Computed values

We ran LAK on r²SCAN geometries on an O atom (bonded to 2 In and 1 Zn; 3.31 Å from the defect) at an O vacancy holding two H (charge 0; as two H on metals; the missing O was bonded to 1 In, 1 Ga and 2 Zn; nearest metals In at 1.9 Å, Ga at 2.0 Å, Zn at 2.1 Å, Zn at 2.2 Å and Zn at 3.6 Å) in In-Ga-Zn oxide (amorphous, 2:1:1 metal atomic ratio) (remark: such values missed their lab check; a learned potential made the glass) and found that its ¹⁷O quadrupole coupling C_Q (eQV_zz/h) is 4.06 MHz. We ran HSE06 hybrid DFT on substitutional carbon adjacent to substitutional gold in diamond cubic Si (Fd-3m) (charge 0, spin 1/2, about Cs symmetry, nucleus: Si with 4 Si at 2.35 to 2.37 Å, 3.88 Å from the atom with the most spin, mean of 2 alike) (remark: the isotropic part lacks core polarization) and found that its isotropic hyperfine constant a(²⁹Si) is -24.1 MHz and its ²⁹Si anisotropic HFCC A$_{aniso}$ (A∥ = A$_{iso}$ + 2A_aniso) is -4.69 MHz. We ran LC-ωPBE-D3(BJ)/SMD//B3LYP-D4 on the aqueous cleavage of the B-O bond of B(OH)2-OPO(OH)2 (a cluster model of borophosphosilicate glass) by acid hydrolysis with H3O⁺ (3 further explicit waters, etchant at 1 mol/L, associative path) (remark: this method missed its lab check; probably too high, as the hydronium must stay beside the bond) and found that its free energy of the pre-reaction complex with respect to the isolated reactants at 25 °C is 12.9 kJ/mol, its ΔG of TS1 for B-O bond formation at 25 °C with respect to the separate reactants is 45.2 kJ/mol, its free energy of intermediate 1 (adduct) at 25 °C with respect to the separated reactants is 28.2 kJ/mol, its Gibbs energy ΔG of the 2nd intermediate (addition complex) relative to the infinitely separated reactants at 25 °C is 35.3 kJ/mol, its ΔG(TS3, B–O cleavage) vs. separated reactants at 25 °C is 45.8 kJ/mol and its ΔG$_{PC}$ relative to isolated reactants (T = 25 °C) is 5.1 kJ/mol. We ran RPBE//r²SCAN+rVV10 on the reaction Zr* + 4 F* + 2 Si(CH3)3(OCH3)(g) → Zr vacancy + ZrF2(OCH3)2(g) + 2 SiF(CH3)3(g) at a top Zr atom (originally bonded to 6 F) on ZrF$_4$ (β polymorph), (-111) surface (1.80 nm² cell) (remark: r2SCAN+rVV10 missed its lab check on which materials etch) and found that its overall reaction energy per atom removed is 0.22 eV. We ran PBEsol on HSE06 geometries on a hafnium vacancy in zircon-type HfSiO$_4$ (charge -3, spin 1/2, about Cs symmetry, nucleus: Hf with 8 O at 2.11 to 2.26 Å, 4.56 Å from the atom with the most spin) (remark: this charge is never the stable one) and found that its integrated spin magnetization in the atom's Voronoi volume is -0.001 electrons. We ran HSE06 ΔSCF on r²SCAN geometries on an O atom (neighbours Ga at 1.86 Å (which has 4 O), Ga at 1.88 Å (4 O), Ga at 1.94 Å (6 O)) in amorphous Ga2O3 (defect-free, quenched sample 2) (remark: not checked against measurements; a learned potential made the glass) and found that its O 1s core-level shift (CLS) from the mean O binding energy in the pristine film is 0.56 eV. We ran scalar-relativistic LDA on the oxygen–gallium neutral-atom pair in isolation (lowest electronic state found, relative to the separate atoms) (remark: not checked against measurements) and found that its interaction energy ΔE$_{int}$ at 0.125 Å is 11720.1 eV, its interaction energy ΔE$_{int}$ at 0.15 Å is 8428.2 eV, its interaction energy ΔE$_{int}$ at 0.2 Å is 4783.7 eV, its interaction energy ΔE$_{int}$ at 0.25 Å is 3005.3 eV, its interaction energy ΔE$_{int}$ at 0.3 Å is 2032.2 eV and its interaction energy ΔE$_{int}$ at 0.35 Å is 1384.0 eV. When the gas-phase electron-impact dissociative ionization e + CClI$_2$ → CClI⁺ + I + 2e is calculated with CCSD(T)//ωB97X-D3(BJ) (remark: not checked against measurements), the minimum energy thermochemically required for the reaction at 0 K is 10.30 eV. When LuPdGa2 (Cmcm) (r2SCAN structure, axes a < c < b) is calculated with r²SCAN + spin-orbit coupling, the ρλ along the a axis at constant λ is 13.2 ×10⁻¹⁶ Ω m², the ρ₀λ product along b (constant mean free path approximation) is 17.6 ×10⁻¹⁶ Ω m², the (ρ₀λ)_c, constant mean free path is 16.2 ×10⁻¹⁶ Ω m² and the resistivity-mean free path product ρλ in the constant-λ approximation (from the orientationally averaged conductivity) is 15.4 ×10⁻¹⁶ Ω m². When the aqueous equilibrium [Cd(HO2)2(H2O)5] + HO2⁻ ⇌ [Cd(HO2)3(H2O)2]⁻ + 3 H2O (ligand, in any protonation state: peroxide) is calculated with r²SCAN-D4/SMD//B3LYP-D4 with 12 explicit outer waters (remark: the same calculation in ωB97M-V/SMD missed its lab check; the method's mean absolute error on like measurements is 1.9 log units), the common logarithm of the equilibrium binding constant at 25 °C is -3.8. We ran r2SCAN meta-GGA on an In atom (bonded to 6 O at 2.12 to 2.34 Å) (the higher in coupling of 2 such) in In-Ga-Zn oxide (amorphous, 2:2:1 metal atomic ratio) (defect-free, quenched sample 7) (remark: such values missed their lab check, which had only other elements; a learned potential made the glass) and found that its ¹¹⁵In quadrupolar coupling constant C_Q is 163 MHz and its asymmetry η$_Q$ of the quadrupole coupling tensor is 0.29. We ran r2SCAN meta-GGA on a phosphorus-for-silicon substitution adjacent to a carbon-for-silicon substitution in alpha-quartz SiO$_2$ (charge +1, C1 symmetry, local vibrational mode: the 4th highest of 4, in a phonon gap) (remark: its lab check passed, but had no case like this) and found that its change in harmonic vibrational frequency on ¹⁸O labelling of one ¹⁶O lying 1.57 Å from the P of the defect is -28.1 cm-1. When H$_{\mathrm{i}}$ diffusion in cubic ZrC (zirconium carbide) (Fm-3m) (at the highest saddle for diffusion in three dimensions, H next to 4 C and 4 Zr) is calculated with r2SCAN meta-GGA, the closest H-C contact is 1.85 angstrom, the closest H-Zr contact is 2.03 angstrom, the distance from H to the nearest ideal C lattice site is 1.85 angstrom and the site-to-site distance d for the H jump is 0.96 angstrom. When PH3 adsorbed on bare Ge(100), with buckled dimers (p(2×2)) (1.28 nm² cell) is calculated with transition-state theory on HSE06-D3(BJ)//r²SCAN+rVV10 (remark: not checked against measurements), the molecular desorption activation energy from the local Arrhenius slope at 250 °C is 1.01 eV, the log10(k$_{des}$/s⁻¹) for molecular desorption at 150 °C is 3.3, the log10(k$_{des}$/s⁻¹) for molecular desorption at 250 °C is 5.6, the log10(k$_{des}$/s⁻¹) for molecular desorption at 350 °C is 7.1 and the log10(k$_{des}$/s⁻¹) for molecular desorption at 450 °C is 8.2. When the CTB on (111) in cubic SiC (F-43m) (a rotation twin, under 2% compressive biaxial strain in the plane) is calculated with LDA on r²SCAN geometries (remark: not checked against measurements), the fault energy per unit area is -24.8 mJ/m². We ran PBE0-D3(BJ)//ωB97X-D3(BJ) on gaseous MoMeF (name: fluoro(methyl)molybdenum) (remark: not checked against measurements; a ground state's spin is unsure) and found that its AEA is 0.96 eV and its vertical detachment energy (VDE) of the anion is 2.01 eV. We ran B2GP-PLYP-D3(BJ)//ωB97X-D3(BJ) on the gas-phase dissociative ionization e⁻ + InCpMe2 → InCpMe⁺ + CH3 + 2 e⁻ (remark: not checked against measurements) and found that its minimum energy thermochemically required for the reaction at 0 K is 8.28 eV. When P substituting for Co at the coincidence interface of Si-terminated CoSi2(111) with N-terminated WC-type TaN(0001) (substituting for Co 1.6 Å from the interface plane, one solute atom per 0.86 nm², matched at 7:12 surface cells, rotated by 10.9°, TaN strained by -2.2% and -2.2%) is calculated with r2SCAN meta-GGA (remark: not checked against measurements; an idealized interface, with no sites tried inside the TaN; a lower structure may exist; the clean interface may be only metastable), the segregation energy relative to a substitutional site in bulk CoSi$_2$ (negative = favorable segregation) is -0.51 eV. We ran RPBE on rescaled r²SCAN geometries on a freestanding 0.61-nm-thick (111)-oriented thin film of cubic CoSi$_2$ (cobalt silicide) (Fm-3m) (6 atomic layers, both faces Si-terminated and cut 0.77 Å above the next Co layer, with 8.2 O atoms/nm² adsorbed in an ordered layer on the top face, 300 K, current along [1-21]) (remark: not checked against measurements) and found that its ballistic conductance per width G/W at -0.2 eV relative to the Fermi level is 4.82 G₀/nm, its ballistic conductance per width G/W at -0.1 eV relative to the Fermi level is 6.63 G₀/nm, its ballistic conductance per width G/W at +0.1 eV relative to the Fermi level is 6.31 G₀/nm and its ballistic conductance per width G/W at +0.2 eV relative to the Fermi level is 5.67 G₀/nm. When the gas-phase dissociative ionization e⁻ + Si(CH2SiMe3)Cl3 → SiCl3⁺ + CH2SiMe3 + 2 e⁻ is calculated with r²SCAN-D4//ωB97X-D3(BJ) (remark: not checked against measurements), the minimum energy thermochemically required for the reaction at 0 K is 11.69 eV. When the reaction Si-O + H2S → Si-SH + H-O of one molecule with one Si-O bond in carbon-doped oxide (SiCOH) with two CH3 for every three Si (amorphous Si$_{27}$C$_{18}$O$_{45}$H$_{54}$ model) (at one 1.62 Å bond picked as typical, with the attacked Si bonded to 4 O, and the leaving O to 2 Si at an angle of 139° to the bond) is calculated with rev-vdW-DF2 on r²SCAN+rVV10 geometries (remark: the same calculation in r2SCAN+rVV10 missed its lab check on reaction energies; the glass is a bond-switching model), the reaction energy relative to the gas-phase molecule and the pristine glass (negative = exothermic) is 0.71 eV. We ran r2SCAN meta-GGA on a freestanding NW (wire axis ∥ [100], D = 1.31 nm) of cubic Ag (Fm-3m) (32 atoms per repeat) (remark: not checked against measurements) and found that its excess energy with respect to bulk at 0 K is 0.365 eV per atom and its excess energy per unit nominal surface area at 0 K is 1.11 J m⁻². We ran PBEsol + defect scattering theory on a platinum-for-silicon substitution in tetragonal MoSi$_2$ (molybdenum silicide) (I4/mmm) (remark: not checked against measurements; only the initial slope, as a whole at.% may add far less; may not be converged with the cell's size) and found that its Δρ$_0$,avg/c in the dilute limit is 200 μΩ cm per at.%. We ran HSE06 on r²SCAN geometries on an O atom (bonded to 2 In and 2 Zn at 2.07 to 2.17 Å) in a-InGaZnO$_4$ (low density, 5.53 g/cc) (defect-free, quenched sample 5) (remark: such values missed their lab check; a learned potential made the glass) and found that its ¹⁷O quadrupole coupling C_Q (eQV_zz/h) is 4.48 MHz. When Si$_2$H$_6$ adsorbate on the clean (0001) surface of ruthenium (coverage 0.99 per nm², reacted: split into Si2H2 (on Ru) and 4 × H (on Ru), 4 Si-H bonds opened) is calculated with r²SCAN+rVV10, the shortest bond from adsorbate Si to surface Ru is 2.33 angstrom and the shortest bond from adsorbate H to surface Ru is 1.67 angstrom. We ran HSE06//r²SCAN+rVV10 on GaN(0001), with three Cl for every four top Ga atoms (remark: the slab has an unscreened polarization field; a thin slab's edges, which may be those of its other face) and found that its E$_{VBM}$ − E$_{vac}$ is -8.45 eV and its vacuum-aligned conduction band minimum is -5.04 eV. We ran RPBE on r²SCAN+rVV10 geometries on one Au atom on suspended single-layer 1H-WS$_2$ containing one W vacancy (remark: not checked against measurements; may not be converged; leaving the opening costs more) and found that its through-sheet diffusion barrier from where the atom lands is 0.29 eV. We ran RPBE//r²SCAN+rVV10 on the reaction H* + H* → H2(g) (recombinative desorption) at neighbouring atoms of two dimers in one row (Ge-H and Ge-H) on H-covered Si0.75Ge0.25(001)-2×1, strained to the lattice of Si (−1.0%) (2.36 nm² cell) (remark: not checked against measurements; one random arrangement of the alloy) and found that its energy of reaction to the separated products is 1.40 eV, its reaction energy to the adsorbed products, before desorption is 1.42 eV and its energy cost of desorbing the gaseous product from the surface is -0.01 eV. When a Zn atom (neighbours O at 1.89, 1.95 and 1.99 Å; H at 1.76 Å; nearest metal Zn at 2.77 Å; 1.76 Å from the defect) at an O vacancy holding one H (charge -1; as H on metal; the missing O was bonded to 2 In and 1 Zn; nearest metals In at 1.6 Å, In at 2.1 Å, In at 2.2 Å, Zn at 2.6 Å and Zn at 3.1 Å) in In-Ga-Zn oxide (amorphous, 3:1:1 metal atomic ratio) is calculated with r2SCAN meta-GGA (remark: not checked against measurements; a learned potential made the glass; it may ionize in a larger cell; metals trap two of the electrons, and in HSE06 such forms are almost never as stable as charge +1; without the cell's charged background, about 0.2 eV higher per unit of positive charge; with the core hole its sign may differ), the initial-state ΔBE(Zn 1s) vs. the Zn mean in the defect-free film is 1.11 eV and the initial-state Zn 1s core-level shift (CLS) from the same atom's binding energy in the pristine structure is 0.94 eV. When the gas-phase reaction Hf(MeCp)(OtBu)3 → Hf(MeCp)(OH)(OtBu)2 + Me2C=CH2 is calculated with ωB97M-V//PBE0-D3(BJ) (remark: not checked against measurements), the one-step enthalpy of the transition state relative to the reactants at 298 K is 251.8 kJ/mol, the ΔG‡ (298 K, 1 bar), one step is 252 kJ/mol, the ΔG‡ (500 K, 1 bar), one step is 252 kJ/mol and the ΔG‡ (700 K, 1 bar), one step is 252 kJ/mol. We ran r²SCAN+rVV10//rev-vdW-DF2 on an adlayer of NH on Si-terminated PtSi(011) (axes b < a < c) (1.58 nm² cell) (remark: not checked against measurements; the surface itself rearranges) and found that its average formation energy per adsorbed species at 0.6 per square nanometre, relative to NH$_3$ and H$_2$ in the gas phase is 0.17 eV and its average formation energy per adsorbed species at 7.6 per square nanometre, relative to NH$_3$ and H$_2$ in the gas phase is 0.17 eV. We ran LAK on r²SCAN geometries on an O atom (bonded to 4 In; 2.66 Å from the defect) at interstitial H (charge -1; as a hydroxyl; nearest metals In at 2.5 Å, In at 2.6 Å, In at 2.6 Å, In at 2.7 Å and In at 3.0 Å) in amorphous In-Zn oxide (In:Zn = 5:1) (remark: such values missed their lab check; a learned potential made the glass; it may ionize in a larger cell; metals trap two of the electrons, and in HSE06 such forms are almost never as stable as charge +1; includes a lasting rearrangement of the glass) and found that its ¹⁷O quadrupole coupling C_Q (eQV_zz/h) is -2.39 MHz.